crystal, space group, case, experimental value, functional, remark, result
TiHf2O6, P42/mnm, -, -, HISS, -, calculated minimum vertical band gap 5.172 eV
ZnCaSbH, R-3m, -, -, DFT-r2SCAN, -, calculated minimum vertical band gap 1.819 eV
scheelite-type MoBaO4, -, "(001) facet, 9.5 Å thin film", "bulk MoBaO4 (scheelite, I41/a): optical gap 4.47 eV (powder, ball-milled 30 min at 850 rpm, crystallite size 27 nm, UV-Vis absorption)", v2-sregTM, -, calculated minimum vertical band gap 4.253 eV
Cd2MgS2Se, Imm2, "(100) facet, 8.3 Å thin film", -, DFT-HSE06, -, calculated minimum vertical band gap 2.950 eV
CdPb4S5, Immm, -, -, DFT-PBEsol, -, calculated minimum vertical band gap 0.657 eV
ordered Sc0.6Ga0.4N, Immm, "(001) facet, 7.7 Å thin film", -, HISS, -, calculated minimum vertical band gap 1.382 eV
Ge2Si3, C2/c, "(100) surface, 8.7 Å film, hydrogen-capped", -, N12-SX, -, calculated minimum vertical band gap 2.673 eV
TaTlSe3, Pnma, "(001) facet, 14.7 Å thin film", -, DFT-HSE06, -, calculated minimum vertical band gap 1.043 eV
RbBeCl3, Cmc21, -, -, HSE12s, -, calculated minimum vertical band gap 6.783 eV
AlCd2AgS4, I-42m, "(100) facet, 5.7 Å thin film", -, DFT-HSE06, -, calculated minimum vertical band gap 2.627 eV
Sn2Pb3S2Te3, Cm, "(010) facet, 4.4 Å thin film", -, DFT-HSE06, -, calculated minimum vertical band gap 1.760 eV
Fr2Na3Br5, C2/m, -, -, r2SCAN+rVV10, -, calculated minimum vertical band gap 4.348 eV
SrCO3, P21/m, "(010) facet, 10.1 Å thin film", -, DFT (LDA), -, calculated minimum vertical band gap 3.949 eV
CsAuC2, P4/mmm, -, -, HSEsol, -, calculated minimum vertical band gap 2.843 eV
Sr2AsCl, R-3m, "(11-20) facet, 11.1 Å thin film", -, DFT-HSE06, -, calculated minimum vertical band gap 1.359 eV
zinc-blende InP, F-43m, "(110) surface, 14.5 Å film", bulk InP (F-43m): band gap 1.29 eV (298 K), DFT-r2SCAN, -, calculated minimum vertical band gap 1.373 eV
Ba2H3I, P-3m1, "(11-20) facet, 11.1 Å thin film", -, DFT-HSE06, -, calculated minimum vertical band gap 3.282 eV
KRbS, Pnma, "(110) facet, 10.6 Å thin film", -, N12-SX, -, calculated minimum vertical band gap 2.358 eV
BiCuYb, P63mc, "(10-10) facet, 4.0 Å thin film", -, DFT-r2SCAN, doubtful: the gap is so narrow that the bands may be crossed or inverted, calculated minimum vertical band gap 0.162 eV
Mg2STe, R3m, "(11-20) surface, 8.5 Å film", -, mTASK, -, calculated minimum vertical band gap 4.913 eV
ReLa2LiO6, P21/c, "(010) facet, 5.7 Å thin film", -, DFT-r2SCAN, -, calculated minimum vertical band gap 1.682 eV
AlGaPSb, Cm, -, -, DFT-HSE06, -, calculated minimum vertical band gap 0.984 eV; mh* (harmonic average over directions) 0.260 m_e
CuLuO2, R-3m, "(11-20) facet, 3.4 Å thin film", -, DFT-PBEsol, -, calculated minimum vertical band gap 2.224 eV
Na2KP, Fm-3m, -, -, SCAN+rVV10, -, calculated minimum vertical band gap 1.586 eV
YbBr2, Pbcn, "(110) facet, 10.1 Å thin film", -, TM, 4f levels left out, calculated minimum vertical band gap 4.372 eV
SnPdS, Pca21, "(010) facet, 18.3 Å thin film", -, HISS, "doubtful: the k-points may have missed a band edge, or a crossing of bands", calculated minimum vertical band gap 0.582 eV
SbSeO, C2, "sheet, 3-layer", -, HSE06+D3(BJ), -, calculated minimum vertical band gap 2.071 eV
SrSeO3, P21/m, "(100) facet, 16.9 Å thin film", -, HSE12, -, calculated minimum vertical band gap 5.633 eV
Mg4ZnSe5, R3m, -, -, DFT-HSE06, -, calculated minimum vertical band gap 3.011 eV
AlIn2N3, P-3m1, "(11-20) facet, 9.4 Å thin film", -, HISS, -, calculated minimum vertical band gap 0.680 eV
PtS2, R-3m, -, -, GW (G₀W₀@r2SCAN), -, calculated minimum vertical band gap 1.910 eV
BiMgCs, P4/nmm, "(100) facet, 10.0 Å thin film", -, DFT-HSE06, -, calculated minimum vertical band gap 1.127 eV